As₂Cl (C2/m) | r2SCAN+rVV10 | cell volume per atom: 25.8 Å³/atom